{"formula": "free-standing (100) slab of monoclinic (P21/c) HfO₂ with 7 cation layers", "case": "bare", "xc": "HSE06 on r2SCAN+rVV10 geometries", "remark": "not checked against measurements; the k-mesh can miss a band edge", "electron affinity (EA) from the bulk conduction band minimum, higher-vacuum-level face [eV]": 3.01, "χ (bulk CBM, lower-E_vac side) [eV]": 2.75}
{"formula": "the gas-phase dissociation InCl3(NMe3)⁻ → InCl2(NMe3) + Cl⁻", "xc": "ωB97M-V//ωB97X-D3(BJ)", "remark": "not checked against measurements", "fragmentation energy at 0 K [eV]": 1.84}
{"formula": "a-SrTiO₃", "case": "reaction Ti-O + H2O → Ti-OH + H-O of one molecule with one Ti-O bond, at one 1.8 Å bond picked for a low transition state, with the attacked Ti bonded to 5 O, and the leaving O to 1 Ti and 3 Sr at angles of 100°, 100° and 106° to the bond, with the molecule beside it, before it reacts", "xc": "r2SCAN+rVV10", "remark": "a learned potential made the glass; other bonds change too", "separation between the Ti under attack and the departing O [Å]": 1.83, "distance from the molecule-derived O to the attacked Ti site [Å]": 3.05, "distance between the O of the molecule and the transferred H [Å]": 1.00, "d(O_leaving–H_transferred) [Å]": 1.59}
{"formula": "silicon oxidation by aqueous HOCl in the cluster approximation (Si-Si bond of Si(SiH₃)F₂-SiH₃)", "case": "3 further explicit waters, etchant at 1 mol/L, multistep oxidation", "xc": "r2SCAN-D4/SMD//B3LYP-D4", "remark": "this method missed its lab check; in ωB97M-V/SMD it lies below a neighboring minimum, so is no barrier from that side", "free energy of TS1 (Si–O formation with H transfer) relative to the isolated reactants at 25 °C [kJ/mol]": 23.9}
{"formula": "a-SiO₂ with a surface OH coverage of 4.1 per nm²", "case": "reaction O-H* + MoCl5 → O-MoCl4* + HCl at a full inhibitor layer of butyl(dimethylamino)dimethylsilane (bound by SiMe2(nBu)(NMe2) + H* → SiC6H15* + C2H7N; 2.1 per nm²), less one molecule per cell,, 1.45 nm² cell", "xc": "rev-vdW-DF2//r2SCAN+rVV10", "remark": "not checked against measurements; one patch of a glass that a learned potential made; the slab has a lower form", "apparent activation energy relative to the separated reactants [eV]": 0.09, "transition-state energy relative to the adsorbed state [eV]": 0.72, "ΔE_TS, inhibited minus uninhibited surface, each at its best site [eV]": 0.40, "ΔE, separated reactants → adsorbed products [eV]": -0.51, "reaction energy between isolated reactants and isolated products [eV]": -0.18}
{"formula": "polar orthorhombic (Pca21) HfO2 with Nd on 6.25% of the cation sites and compensating vacancies on 1.56% of the O sites", "case": "stress-free, one quasi-random Hf30Nd2O63 cell, uniform polarization reversal with the polar and spacer layers swapping roles", "xc": "r2SCAN meta-GGA", "remark": "not checked against measurements; another path to the same state is lower", "energy barrier for polarization reversal [meV per formula unit]": 62.8}
{"formula": "SiO₂/Si(001) stack (structure 3)", "case": "Si atom (bonded to 2 O at 1.63 Å, 1 S at 2.12 Å and 1 Si at 2.31 Å; bonded to the added S; 0.1 Å into the Si from the interface) at a regular Si-Si bond with added S (charge 0; 1.5 Å into the Si from the interface) in a stack", "xc": "PBEsol ΔSCF on HSE06 geometries", "remark": "atoms' shifts narrowly missed their lab check; one small model of the interface; the frozen core made Si's shifts 12% too large in test molecules", "Si 2p binding energy shift with respect to the same atom without the defect [eV]": 0.64, "contribution of initial-state effects to the silicon 2p XPS shift compared with the same atom without the defect [eV]": 0.49, "final-state component of the Si 2p CLS vs. the same atom in the defect-free cell [eV]": 0.15}
{"formula": "W/Mo(110) (single adatom)", "xc": "RPBE", "remark": "the same calculation in r2SCAN+rVV10 missed its lab check on metal adatoms", "E_ad, free-atom reference (negative for exothermic adsorption) [eV]": -6.059}
{"formula": "AuCu3-type lanthanum tristannide", "xc": "TASK", "remark": "not checked against measurements; the lattice has imaginary phonons at 295 K in one or more functionals", "G/A (ballistic) across (001) [×10¹⁵ S/m²]": 0.796, "G/A (ballistic) across (110) [×10¹⁵ S/m²]": 0.776, "G/A (ballistic) across (111) [×10¹⁵ S/m²]": 0.771, "⟨G/A⟩ in the ballistic limit, averaged over all plane normals [×10¹⁵ S/m²]": 0.787}
{"formula": "SiO/θ-CuAl₂(001) (Al-terminated)", "xc": "rev-vdW-DF2", "shortest O-Al distance (adsorbate O, surface Al) [Å]": 1.93, "shortest Si-Al distance (adsorbate Si, surface Al) [Å]": 2.45, "shortest Si-Cu distance (adsorbate Si, surface Cu) [Å]": 2.53, "intramolecular O–Si bond length of the adsorbed species [Å]": 1.79}
{"formula": "Cs/1H-WS₂ monolayer with one upper-face S monovacancy (one Cs atom, no substrate)", "xc": "rev-vdW-DF2 on r2SCAN+rVV10 geometries", "remark": "not checked against measurements", "E_a for penetration of the sheet from above, from the landing site [eV]": 13.05, "through-sheet diffusion barrier from below, starting at the landing site [eV]": 12.64}
{"formula": "gas-phase unimolecular decomposition of the TiF(NH₃) cation to Ti(NH₃) + F⁺", "xc": "ωB97M-V//ωB97X-D3(BJ)", "remark": "not checked against measurements", "fragmentation energy at 0 K [eV]": 17.81}
{"formula": "SrPtSn", "sg": "Pnma", "case": "r2SCAN structure, axes b < a < c", "xc": "r2SCAN meta-GGA", "average Fermi velocity [×10⁵ m/s]": 5.77}
{"formula": "an O vacancy with added 2 F near the interface of amorphous SiO2 on amorphous InGaZnO4", "case": "5.6 Å into the amorphous SiO2 from interface 1", "xc": "HISS", "remark": "one site in one model; the same calculation in HSE06 missed its lab check", "trap energy E_T − E_V for the +1/0 transition, with respect to the a-InGaZnO₄ valence band [eV]": 2.00}
{"formula": "CH₂CHC(O)CHCCHC* → CH₂CHCO* + CHCCHC* on Rh(111)", "xc": "harmonic transition-state theory on optB88-vdW//rev-vdW-DF2", "remark": "the same calculation in rev-vdW-DF2 missed its lab check on barriers", "log10 of the forward rate coefficient in s⁻¹ at 200 °C": 2.4, "log10 of the forward rate coefficient in s⁻¹ at 300 °C": 4.3, "log10 of the forward rate coefficient in s⁻¹ at 400 °C": 5.7, "log10 of the reverse reaction rate per site in s⁻¹ at unit coverages and 300 °C": 5.4}
{"formula": "clean (0001) surface of ruthenium", "case": "surface Ru atom (bonded to H and 9 Ru; level with the adsorbate-free surface's top heavy atom; one of 2 alike) beside the adsorbed product of the step NH3 → NH2* + H* (NH3 dissociates at a bond to H), coverage 0.99 per nm²", "xc": "RPBE ΔSCF on r2SCAN+rVV10 geometries", "remark": "the product may have lower forms", "Ru 3d5/2 binding energy (referenced to the Fermi level, calibrated to one measured line) [eV]": 279.66, "E_B(Ru 3d5/2) − E_B(substrate Ru 3d5/2) [eV]": -0.33}
{"formula": "Σ21 (4-21)[11-2] symmetric tilt grain boundary in fcc Al", "xc": "LAK + Landauer transport", "remark": "the same calculation in r2SCAN missed its lab check", "specific resistance (resistance × area) [fΩ m²]": 0.325, "average reflection probability R [%]": 31.1, "ballistic Landauer conductance per unit area [×10¹⁵ S/m²]": 0.9587}
{"formula": "oxygen vacancy (V_O) in the vicinity of the Si₄O₅N₂/Si(001) interface", "case": "0.8 Å into the amorphous Si4O5N2 from interface 1, total charge 0, reaction: among the atoms of Si-Si + H2, a step that breaks H-H and forms Si-H and Si-H", "xc": "RPBE", "remark": "one path at one site in one model; a more direct path may be much lower; not checked against measurements", "relative energy of the transition state (zero: separated neutral site and H₂ gas molecule) [eV]": 1.47}
{"formula": "diamond cubic Si", "sg": "Fd-3m", "case": "vanadium (V, which isn't a vacancy) on Si's site, charge -1, spin 1, about Td symmetry, nucleus: V with 4 Si at 2.44 to 2.45 Å, part of the defect and with the most spin", "xc": "PBEsol on HSE06 geometries", "Voronoi atomic spin population ρ [electrons]": 1.815}
{"formula": "bare copper(111)", "case": "reaction [C4H10O3P]* + Ru(tmm)(CO)3 → [C4H10O3P]Ru(tmm)(CO)2* + CO (Ru(tmm)(CO)3 = tricarbonyl(trimethylenemethane)ruthenium) at a full inhibitor layer of butylphosphonic acid (bound by BuPO3H2 → PC4H10O3* + ½ H2; 5.4 per nm²), less one molecule per cell,, 1.48 nm² cell", "xc": "r2SCAN+rVV10", "remark": "not checked against measurements; from a constrained structure, not a true saddle; the products lie above the transition state; the reference layer relaxed to a lower form; the top may be a constrained point on the way into the layer", "apparent activation energy relative to the separated reactants [eV]": 2.18}
{"formula": "clean (0001) surface of cobalt", "case": "surface Co atom (bonded to H and 9 Co, and to Si of the adsorbate; 0.1 Å above the adsorbate-free surface's top heavy atom; one of 3 alike) beside reacted SiH3(NiPr2) (split into C6H15NSi (on Co) and 2 × H (on Co)), coverage 1.19 per nm²", "xc": "RPBE ΔSCF on r2SCAN+rVV10 geometries", "remark": "its lab check passed, but had no case like this; other products may be lower; about the mean of a spin-split line", "E_B(Co 2p3/2) − E_B(substrate Co 2p3/2) [eV]": 0.00}
{"formula": "beta-trisilicon tetranitride", "case": "As_N defect, 6h N site, charge +2, As relaxed off the site, like an interstitial beside a vacancy", "xc": "DFT (PBEsol)", "interatomic distance between As and the closest of the silicon atoms neighboring it or its unrelaxed position [Å]": 2.32, "stretching constant k(As–Si) for the nearest Si among atoms neighboring As or its starting site [eV/Å²]": 10.9, "distance r(As–Si) to the 2nd nearest of the Si atoms adjacent to As or to its site before relaxation [Å]": 2.34, "longitudinal force constant between As and the 2nd nearest of the Si atoms neighboring it or its starting site [eV/Å²]": 9.1, "interatomic distance between As and the closest of the nitrogen atoms neighboring it or its unrelaxed position [Å]": 2.45, "stretching constant k(As–N) for the nearest N among atoms neighboring As or its starting site [eV/Å²]": -0.9}
{"formula": "hydroxylated alpha-Al₂O₃ (0001) carrying 15.3 × 10¹⁴ bridging OH/cm²", "case": "band of the antisymmetric Mo-F stretch of F bonded to Mo (mixed with the bend of OH bonded to two Al; the higher in wavenumber of 2 such; one mode per cell) at the reacting site after the step O-H* + MoF6 → O-MoF5* + HF, 1.4 nm² cell", "xc": "rev-vdW-DF2", "remark": "such values missed their lab check in r2SCAN+rVV10; the product may have lower forms; less sure, as it couples to atoms that were held", "harmonic frequency ω [cm-1]": 594}
{"formula": "gaseous RhO(OH)⁺", "case": "doublet, cation of: hydroxooxorhodium", "xc": "ωB97X-D3(BJ)", "shortest distance from the central rhodium atom to a ligand oxygen atom [Å]": 1.620, "center-to-ligand d_max(Rh–O) [Å]": 1.795, "O-Rh-O bond angle [degrees]": 145}
{"formula": "fcc Rh(111) / ~15 Å melt-quenched TiN / fcc Rh(111) junction", "case": "mean of 3 small samples, listed from the bottom up, close-packed rows parallel, the two leads aligned", "xc": "r2SCAN + Landauer transport", "remark": "this method missed its lab check on sharp joins of pure metals; a learned potential made the glass; the film is partly ordered; it has moments that may be an artifact", "specific resistance (resistance × area) [fΩ m²]": 6.68}
{"formula": "Dy2O3", "sg": "Ia-3", "case": "Mg on Dy's site, on the 8a site with 6 O neighbours at a mean 2.28 Å", "xc": "r2SCAN with HSE06 band edges + a polaron self-interaction correction", "remark": "such peaks were too low in GaN; this method missed its lab check on levels", "PL band maximum ħω_max for radiative capture of a CBM electron in charge state 0 [eV]": 3.11}
{"formula": "adsorbate-free Pt(111)", "case": "etch step NF3(g) → F (on 1 Pt) + NF2 (on 1 Pt) (NF3 breaking its N-F bond), 1.07 nm² cell", "xc": "r2SCAN+rVV10", "remark": "not checked against measurements; its electronic state is in doubt", "reactant adsorption energy before reaction (negative means binding) [eV]": -0.34, "reaction energy from the separated reactants to the product [eV]": -1.60}
{"formula": "gas-phase dissociation FeCp(CO)⁻ → Fe(CO) + Cp⁻", "xc": "ωB97M-V//ωB97X-D3(BJ)", "remark": "not checked against measurements; spin-contaminated; a ground state's spin is unsure", "fragmentation energy at 0 K [eV]": 2.88}
{"formula": "clean (101̄0) surface of GaN", "case": "surface Ga atom (bonded to 3 N, and to O of the adsorbate; 0.1 Å below the adsorbate-free surface's top heavy atom) beside reacted MoO2Cl2 (split into ClMoO2 (on Ga and N) and Cl (on Ga)), coverage 1.01 per nm²", "xc": "HSE06 ΔSCF on r2SCAN+rVV10 geometries", "remark": "its lab check passed, but had no case like this; its calibration, in a metal, may not carry over; other products may be lower", "binding energy E_b of the gallium 2p3/2 level with respect to the vacuum level of the surface without adsorbates (calibrated to one measured line) [eV]": 1121.80}
{"formula": "amorphous oxide with a metal composition of In:Ga:Zn = 2:1:1", "case": "O atom (bonded to 3 In and 1 Ga; 2.54 Å from the defect) at interstitial H (charge -1; as H on metal; nearest metals Ga at 1.6 Å, In at 2.1 Å, Ga at 2.9 Å, Ga at 3.3 Å and Ga at 3.7 Å)", "xc": "HSE06 on r2SCAN geometries", "remark": "such values missed their lab check; a learned potential made the glass; usually not the lowest form at this charge; includes a lasting rearrangement of the glass", "¹⁷O quadrupole coupling constant (C_Q) [MHz]": 4.18}
{"formula": "indium monophosphide", "sg": "F4̄3m, No. 216", "case": "γ-line for a rigid shift of 1/6[112̄] on the (111) plane, in the glide set, under 2% compressive biaxial strain in the plane", "xc": "PBEsol on r2SCAN geometries", "remark": "not checked against measurements", "unstable stacking energy, atoms relaxed only perpendicular to the fault plane [mJ/m²]": 1177, "γ-surface energy at the full slip vector, atoms relaxed only perpendicular to the slip plane [mJ/m²]": 17.8}
{"formula": "thermal ALD of WSi₂ on the Si-terminated (112) face of WSi₂ in its tetragonal structure (W(C₆H₆)₂ pulse then Si₃H₈ pulse)", "case": "doses: 10 Pa for 2 s then 100 Pa for 10 s, with 5 s purges", "xc": "a mean-field microkinetic model on rev-vdW-DF2 (worse than guessing on published processes)", "remark": "this model missed its lab check; the model has no sink for the precursor's carbon, so any that stays limits growth; saturation is unsure, as dense layers rebuild the surface; no growth of WSi2, with solid SiC favoured; that may be false, as this functional puts deposition too far uphill", "net Si deposition per ALD cycle at 300 °C [atoms/nm²]": 0.00, "net W deposition per ALD cycle at 300 °C [atoms/nm²]": 0.00}